Calculated properties

tetragonal magnesium silver titanium selenide (MgAg2TiSe4) (I-4) (+0.75% shear strain between [110] and [001]) was studied in TPSSh, where its calculated smallest direct gap equals 2.149 eV.

Within HSE12s, SrAl2B2O7 (R32) is found to have a calculated smallest direct gap of 6.675 eV.

Within r²SCAN, tetragonal intermetallic RuIn3 (P42/mnm) (+0.8% uniaxial strain along [110]) is found to have a calculated smallest direct gap of 0.726 eV.

Within HSE06, orthorhombic Cd3 Hg1 S1 Te3 (Amm2) is found to have a calculated smallest direct gap of 0.525 eV and a hole mass (harmonic mean over directions) of 0.191 m_e.